We ran DFT-PBEsol on polar orthorhombic (Pca21) Hf0.5Zr0.5O2 with Sc on 3.12% of the cation sites and P on 3.12% of the cation sites (stress-free, one quasi-random Hf15Zr15ScPO64 cell, single domain, axis 1 the long one and 3 along the polarization as counted from fluorite) (remark: not checked against measurements) and found that its elastic constant C11 is 338 GPa, its elastic constant C22 is 354 GPa, its elastic constant C33 is 352 GPa, its elastic constant C23 is 128 GPa, its elastic constant C13 is 111 GPa and its elastic constant C12 is 133 GPa.
When the three-step (EtCp)Rh(CO)2/HI/H2 thermal ALD process for Rh on Rh(111) (doses: 10 Pa for 2 s then 100 Pa for 10 s then 100 Pa for 10 s, with 5 s purges) is calculated with a mean-field microkinetic model on RPBE//rev-vdW-DF2 (worse than guessing on published processes) (remark: this model missed its lab check; the model has no sink for the precursor's carbon, so any that stays limits growth; no sign that the precursor is stable; near this end, growth that counts as self-limited may still rise with the dose), the highest temperature of the ALD window (scanned from 50 to 400 °C) is 125 °C.
We ran DFT-r2SCAN on the substitutional Mg-F pair (both on Cu sites) in Cu (copper) (Fm-3m, no. 225) (supercell size: 108 sites) (remark: this method missed its lab check on indium's pairs in Cu and Ag) and found that its binding energy (of the most stable configuration found, positive if they attract) is 0.751 eV.
When SiMe3F adsorbed on hydroxylated monoclinic HfO2(-111), with 2.3 terminal OH and 2.3 bridging OH per nm² (coverage 0.76 per nm², intact) is calculated with rev-vdW-DF2//r²SCAN+rVV10 (remark: not checked against measurements; at best metastable, as a reacted form is lower in r2SCAN+rVV10), the adsorption energy (negative if bound) is -0.84 eV.
We ran DLPNO-CCSD(T)/CBS//B3LYP-D4 plus ωB97M-V/SMD solvation on the aqueous cleavage of the Si-O bond of Si(OSiH3)2F-OSiH3 (a cluster model of SiO2) by F⁻ (3 further explicit waters, etchant at 1 mol/L, associative path) (remark: this method missed its lab check) and found that its Gibbs energy barrier at 25 °C (largest rise from the reactants or any minimum reached first) is 100.3 kJ/mol and its log10 of the Eyring rate per bond in s⁻¹ (25 °C, 1 mol/L of etchant) is -4.8.
When an O atom (bonded to 2 In, 1 Ga and 1 Zn at 2.09 to 2.18 Å) in amorphous InGaZnO4 (non-defective cell, melt-quench realization 2) is calculated with LAK on r²SCAN geometries (remark: such values missed their lab check; a learned potential made the glass), the quadrupole coupling C_Q of ¹⁷O is -2.16 MHz.
When HfCp(NMe2)3 adsorbed on bare β-Ga2O3(010) (0.73 intact molecules per nm²) is calculated with r²SCAN+rVV10 (remark: not checked against measurements; partly dissociated, with a bond stretched by over 18%; the surface is metastable, as it has a lower form; a bond of the surface opens), the adsorption energy (negative if bound) is -4.16 eV.
When gaseous CrH (name: chromium monohydride) is calculated with ωB97M-V//ωB97X-D3(BJ), the ground-state spin multiplicity is 6.